Simulation summary

Formula; Symmetry; System; Theory; Remark; Result
a-SiO₂ (4.1 OH/nm²); -; "reaction [C2H3O2]* + Ru(EtCp)(NC4H4) → EtCp* + [C2H3O2]Ru(NC4H4) (Ru(EtCp)(NC4H4) = (ethylcyclopentadienyl)(pyrrolyl)ruthenium) at a full inhibitor layer of acetic acid (bound by AcOH + OH* → C2H3O2* + H2O; 3.4 per nm²), less one molecule per cell,, A = 1.45 nm², P = 10 Pa"; transition-state theory on optB88-vdW//r2SCAN+rVV10; "not checked against measurements; from a constrained structure, not a true saddle; one patch of a glass that a learned potential made; the slab has a lower form; with estimated vibrations"; log10 of the first-order rate constant for reaction of the adsorbed species, in s⁻¹, at 250 °C -19.8
H-covered Ir(111) at a coverage of 15.7 H atoms/nm², starting from the clean surface; -; surface area of 0.76 nm² per cell; r2SCAN+rVV10; this method missed its lab check on level shifts; "surface work function 5.05 eV; work function shift with respect to the unmodified surface -0.60 eV"
Ga vacancy with 2 added H near the amorphous SiO₂/amorphous InGaZnO₄ interface; -; distance from interface 1 into the amorphous InGaZnO₄: 2.6 Å; DFT-HSE06; "one site in one model; not checked against measurements"; E_B (positive = exothermic binding) from 2 atomic H, same charge 0 on both sides of the reaction 8.90 eV
c-boron nitride; -; O_N-v_N associate, charge state 0; DFT-r2SCAN; such values missed their lab check, which had only other elements; "initial-state B 1s core-level binding-energy shift relative to the perfect crystal (single atom 1.5 Å from the defect center, lower value of the 2 inequivalent sites at that distance) 0.63 eV; B 1s BE(defective) − BE(pristine), initial state only, 2-atom mean for the higher-valued of 2 kinds of site at 1.5 Å from the defect centre 0.71 eV; B 1s E_B(defective) − E_B(pristine) in the initial-state picture for an atom 2.4 Å from the defect centre -1.02 eV; B 1s E_B(defective) − E_B(pristine) in the initial-state picture for an atom 3.0 Å from the defect centre 0.41 eV; B 1s E_B(defective) − E_B(pristine) in the initial-state picture for an atom 4.1 Å from the defect centre -1.67 eV"
monoclinic (P21/c) HfO2 with La on 3.12% of the cation sites and Ta on 3.12% of the cation sites; -; stress-free, one quasi-random Hf30LaTaO64 cell; r2SCAN+rVV10; not checked against measurements; "shortest pseudocubic lattice parameter 5.106 Å; intermediate pseudocubic lattice parameter 5.201 Å; maximum pseudocubic lattice parameter 5.262 Å"
the gas-phase dissociation HfH(iPr)3 → HfH(iPr)2 + iPr; -; -; r2SCAN-D4//ωB97X-D3(BJ); not checked against measurements; dissociation energy at 0 K 2.94 eV
trisilylamine adsorbed on Mo(110), with half a layer of O in threefold hollows (2×1); -; adsorbed as the whole molecule, 0.89 per square nanometre; vdW-DF2; "not checked against measurements; at best metastable, as a reacted form is lower in r2SCAN+rVV10"; adsorption energy E_ads (negative = exothermic) -0.68 eV
Si(111), with one CH3 on each top Si atom; -; band of the antisymmetric C-H stretch of CH3 bonded to Si (18 modes per cell), 1.2 nm² cell; r2SCAN+rVV10; -; "harmonic frequency ω of the band's lowest-frequency mode 3108 1/cm; max. harmonic freq. in the band 3113 1/cm"
F atom loss from gaseous ZnF₂ to form ZnF; -; -; CCSD(T)//ωB97X-D3(BJ); not checked against measurements; dissociation energy at 0 K 5.25 eV
wurtzite zinc monoxide; P6₃mc; Ga_Zn-v_Zn associate, charge 0, spin 1/2, about C1 symmetry, nucleus: O with 4 Zn at 1.96 to 1.99 Å, 3.01 Å from the atom with the most spin, the higher in isotropic coupling's size of 2 such; PBEsol on HSE06 geometries; -; "¹⁷O isotropic hyperfine coupling constant -1.36 MHz; electron–nuclear dipolar coupling constant T for ¹⁷O (A∥ = A_iso + 2T) -6.67 MHz; electric quadrupole interaction constant eQV_zz/h of O-17 -0.56 MHz; net spin within the atom's Voronoi cell 0.039 electrons"
rocksalt-structured SrO/BaO superlattice with (001) interfaces; -; 2/1 cation-plane stacking, stress-free, I4/mmm, pseudocubic a ≤ b; DFT-PBEsol; not checked against measurements; "a 5.268 Å; lattice parameter b 5.268 Å; cell length c 5.255 Å; volume per formula unit 36.45 Å^3"
the reaction SiH2I2* → SiHI2* + H* on Si-terminated CoSi2(111) precovered with 4.0 (Cp) per nm²; -; 1.49 nm² cell; harmonic transition-state theory on optB88-vdW//rev-vdW-DF2; "the same calculation in rev-vdW-DF2 missed its lab check on clean surfaces' barriers; the layer rearranges into a higher form than its reference, and a lower one may exist"; log10 of the reverse rate constant in s⁻¹ at 300 °C, per site at unit coverages 10.0
In₉Ni₂K; P6/mmm; cell and coordinates from the r²SCAN meta-GGA; DFT-HSE06; -; "specific Sharvin conductance, (0001) plane 0.387 ×10¹⁵ S/m²; specific Sharvin conductance, (10-10) plane 0.290 ×10¹⁵ S/m²; specific Sharvin conductance, (11-20) plane 0.289 ×10¹⁵ S/m²; specific Sharvin conductance, (10-11) plane 0.377 ×10¹⁵ S/m²"
aqueous conversion of [Ta(C4H5NO4)(OH)3] (distorted octahedral, singlet, ligand bound by 1 amine N and 2 carboxyl O) to [Ta(C4H6NO4)(OH)4(H2O)] (octahedral, singlet, ligand bound by 1 carboxyl O, protonated at amine N); -; "balanced by liquid water; ligand, in any protonation state: L-aspartate"; LC-ωPBE-D3(BJ)/SMD//B3LYP-D4 with no outer waters; not checked against measurements; standard-state Gibbs free energy change (25 °C) 31.9 kJ mol⁻¹
bare α-Al2O3(0001); -; "surface Al atom (bonded to 3 O, and to Br of the adsorbate; 0.5 Å above the adsorbate-free surface's top heavy atom) beside reacted SiBr4 (split into Br3Si (on Al and O) and Br (on Al)), coverage 0.73 per nm²"; r2SCAN on r2SCAN+rVV10 geometries; other products may be lower; "ground-state Bader charge of Al 2.46 e; Al Bader charge (core-hole state, incl. hole charge) 2.81 e"
CH3 adsorbed on Si-terminated Mo5Si3(110); -; -; optB88-vdW//rev-vdW-DF2; the same calculation in rev-vdW-DF2 missed its lab check; "E_ads (negative if bound) -2.30 eV; formation energy w.r.t. CH₄(g) + H₂(g) 0.11 eV"
unfunctionalized TiN(100); -; ordered monolayer of the carboxylic acid C11H5F17O2 (R-COOH → RCOO* + ½ H2, R = 1H,1H,2H,2H-perfluorodecyl), 2-molecule cell, 3.2 molecules/nm²; rev-vdW-DF2; "this kind of calculation missed its lab check; such changes were mostly too negative"; overlayer-induced change in work function ΔW 2.03 eV
gas-phase dissociative electron attachment e⁻ + AlMe3(AsH3) → AlMe3⁻ + AsH3; -; -; CCSD(T)//ωB97X-D3(BJ); not checked against measurements; thermochemical threshold at 0 K 0.34 eV
amorphous In-Ga-Zn oxide (In:Ga:Zn = 1:2:1); -; "Ga atom (neighbours O at 1.94, 1.96, 2.00, 2.03, 2.07 and 2.12 Å; nearest metal Zn at 2.99 Å; 3.47 Å from the defect) at interstitial H (charge 0; as H on metal; nearest metals Zn at 1.7 Å, Zn at 2.6 Å, Ga at 2.9 Å, Ga at 3.2 Å and Zn at 3.3 Å)"; LAK on r2SCAN geometries; "a learned potential made the glass; the structure isn't a minimum in HSE06; this form is never the stable one in HSE06"; "spin-up minus spin-down s-electron count in the atomic PAW sphere -0.002 electrons; l = 1 projected spin population in the atom's PAW augmentation sphere -0.002 electrons; d component of the site-projected spin magnetisation (PAW sphere) 0.001 electrons"
bare Ru(0001); -; "reaction Hf(NMe2)4 → C8H23HfN4* + H* (by C-H scission; Hf(NMe2)4 = tetrakis(dimethylamido)hafnium) at a full inhibitor layer of C6H6 (bound by C6H6 → C6H6*; 2.5 per nm²), less one molecule per cell,, 1.57 nm² cell"; r2SCAN+rVV10; "an unconfirmed saddle; the inhibitors move aside, over an unknown barrier"; "Bader charge on the reacting C atom in the transition state 0.31 e; Bader charge on the reacting H atom in the transition state -0.11 e"
CH3CH(CH3)OH adsorbed on Cu(111); -; -; rev-vdW-DF2; -; "change in zero-point energy upon adsorption 0.02 eV; Bader charge on the adsorbate (net) -0.01 e; adsorbate-induced work function change, one adsorbate per 0.9 nm² -0.87 eV; highest harmonic wavenumber of the adsorbate 3554 1/cm"
monoclinic hafnium(IV) oxide; P2₁/c; point defect Ru_Hf, optimal growth conditions for doping, Ru at 0 eV and Hf at -7.82 eV on a chemical-potential scale where the pure elements are 0; r2SCAN with HSE06 band edges; not checked against measurements; "formation energy at the VBM for charge state -4 18.37 eV; formation energy (E_F = E_g/2) 1.48 eV"
freestanding (010)-oriented ZrO₂ thin film 6 cation layers thick, cut from the ferroelectric orthorhombic Pca2_1 phase; -; unpassivated film, in-plane lattice biaxially strained by +1.5%, c is the polar axis; HSE06 on r2SCAN+rVV10 geometries; not checked against measurements; E_bulk(parent crystal, same strain) − E_bulk(monoclinic P21/c, unstrained) 82.7 meV per cation
amorphous GaZnO_x (Ga/Zn = 1/5); -; "O atom (neighbours Ga at 1.82 Å (which has 4 O), Zn at 1.95 Å (3 O), Zn at 1.99 Å (4 O); 2.47 Å from the defect) at an O vacancy (charge +1; the missing O was bonded to 1 Ga and 3 Zn; nearest metals Zn at 1.4 Å, Zn at 2.1 Å, Zn at 2.2 Å, Ga at 2.3 Å and Zn at 3.4 Å)"; LAK on r2SCAN geometries; "not checked against measurements; a learned potential made the glass; this form is never the stable one in HSE06"; "¹⁷O isotropic hyperfine coupling constant -29.6 MHz; principal value of A(¹⁷O) with the smallest magnitude -22.5 MHz; principal value of A(¹⁷O) with the second-largest magnitude -22.5 MHz; principal ¹⁷O HFCC (largest in magnitude) -43.9 MHz"
an adlayer of NH3 on Si-terminated NbSi2(10-12); -; 1.53 nm² cell; RPBE//rev-vdW-DF2; not checked against measurements; mean energy of adsorption per adsorbed species at 0.7 nm⁻² (more negative = stronger binding, zero = unbound) -0.46 eV
N on O's site in amorphous InGaZnO4 (cooled at 270 K/ps); -; -; HSE06 (relaxed in HSE06); "a learned potential made the glass; not checked against measurements, and a related check on crystals missed"; standard deviation over sites of the effective correlation energy U 0.53 eV
a Si dangling bond (backed by one Ge, one O and one Si) near the interface of HfO2/SiO2 on Si0.75Ge0.25(001) strained to Si; -; 0.6 Å into the Si0.75Ge0.25 from interface 1, the upper (001) face of Si0.75Ge0.25 against SiO2, total charge 0, reaction: Si-H + HF → Si-F + H2; RPBE; "one path at one site in one model; not checked against measurements"; "E_TS − E_IS 0.56 eV; activation energy of the reverse reaction 2.29 eV; ΔE_rxn -1.73 eV"
amorphous SiO₂ with an orthorhombic Hf₀.₅Zr₀.₅O₂(100) overlayer; -; "Zr atom (bonded to 7 O at 1.97 to 2.67 Å; 2.6 Å from the defect's centre; 1.2 Å into the orthorhombic Hf0.5Zr0.5O2 from the interface) at interstitial H (charge +1; 0.4 Å into the orthorhombic Hf0.5Zr0.5O2 from the interface) in a stack"; r2SCAN ΔSCF on HSE06 geometries; "atoms' shifts narrowly missed their lab check; one small model of the interface; the alloy is an ordered stand-in"; defect-induced shift in the Zr 3d binding energy of the same atom 0.44 eV
the third transition state in the aqueous cleavage of the Si-H bond of Si(AsH2)(SiH3)(OH)-H (a cluster model of silicon with arsenic) by OH⁻; -; "3 further explicit waters, etchant at 1 mol/L, associative path; at this point: H transfer"; ωB97M-V/SMD//B3LYP-D4; -; "IAO charge on the central Si atom 1.17 e; IAO charge q(H) of the leaving atom -0.49 e"
scission of surface-bound Co(CO)₂ into surface-bound Co(CO) and CO on the Al/Co termination of CoAl(110); -; -; RPBE//rev-vdW-DF2; this method puts whole depositions too far uphill; reaction energy E_rxn, non-interacting separate adsorbates -0.08 eV
Si dangling bond with two Si and one O back bonds near the interface of Si(001) with a HfO₂/SiO₂ stack; -; 0.5 Å into the Si from interface 4, the lower (001) face of Si against SiO2, total charge -1, reaction: Si-H + H in a bond of the channel → bare Si + H2; HISS + transition-state theory with a kT/h prefactor; "one path at one site in one model; the bonds that change differ from those named; the products have a lower arrangement; the same calculation in HSE06 missed its lab check"; "log10 of the backward rate constant in s⁻¹, including ZPE correction, at 125 °C 3.3; log10 of the backward rate constant in s⁻¹, including ZPE correction, at 400 °C 7.5"
otherwise H-covered Si(001) with a (2×1) reconstruction; -; "reaction SnH4(g) → SnH3* + H* (dissociative adsorption; SnH3 goes to the Ge atom and H to the Si atom) at the two atoms of one dimer (bare Si and bare Ge), A = 2.36 nm² per surface cell"; r2SCAN+rVV10; -; "d(Sn–Ge) at the TS (bond formed) 3.28 Å; d(H–Si) at the TS (bond formed) 1.62 Å; transition-state interatomic distance of the Sn–H bond broken in the reaction 1.93 Å; lower bound on ν‡ (imaginary mode, absolute value) 43 1/cm"